Compound & Space group & Case & Method & Remark & Result \\
\hline
NbMo$_2$Se$_4$Te$_2$ & - & Cr atom occupying a Mo lattice site ($\mathrm{Cr_{Mo}}$) (next to 6 Se) in a sheet, substituted fraction x = 1/6 & AM05 & doubtful: the cells may differ in a second way, such as a distortion that only some of them made, so their differences needn't come from the stated change & density of states within about 0.4 eV of the Fermi level 0.551 states/eV per atom \\
Nb$_2$NiAl$_3$ & #194 & - & r2SCAN & - & volume 14.8 Å³ per atom \\